Calculated properties

crystal; space group; case; theory; remark; result
LiNbO3-type LiTaO3; -; Mg_i defect; r2SCAN meta-GGA; a lower state may be missing; number of unpaired electrons (q = +1) 1
wurtzite AlN; #186; C_N defect; r2SCAN meta-GGA; the spin is unsure; "number of unpaired electrons (q = +5) 0.0; number of unpaired electrons (q = +1) 2; number of unpaired electrons (q = 0) 1; number of unpaired electrons (q = -1) 0.0; local magnetic moment on the C atom in charge state +1, within its PAW sphere 0.64 μ_B; local magnetic moment on the C atom in charge state 0, within its PAW sphere 0.31 μ_B"
hexagonal GaN; -; Co_Ga defect; r2SCAN meta-GGA; -; "number of unpaired electrons (q = +2) 0.0; number of unpaired electrons (q = 0) 4; number of unpaired electrons (q = -1) 3; local magnetic moment on the Co atom in charge state 0, within its PAW sphere 2.84 μ_B; local magnetic moment on the Co atom in charge state -1, within its PAW sphere 2.48 μ_B"
Si2ON2; Cmc21; As on O's site; r2SCAN meta-GGA; the spin is unsure; "number of unpaired electrons (q = +3) 0.0; number of unpaired electrons (q = +2) 1; number of unpaired electrons (q = 0) 1; number of unpaired electrons (q = -1) 0.0; local magnetic moment on the As atom in charge state +2, within its PAW sphere 0.42 μ_B; local magnetic moment on the As atom in charge state 0, within its PAW sphere 0.39 μ_B"